Computed values

crystal	symmetry	system	functional	remark	solution energy (Ti-rich, Mn from bulk Mn) [eV]	solution energy (B-rich, Mn from bulk Mn) [eV]
hexagonal TiB₂	P6/mmm, hexagonal	substitutional Mn impurity at the B site (MnB), rich limits set by the pure elements or spontaneous vacancies, ignoring other compounds	PBEsol on r²SCAN geometries	not checked against measurements; may not be converged with the cell's size	4.36	6.05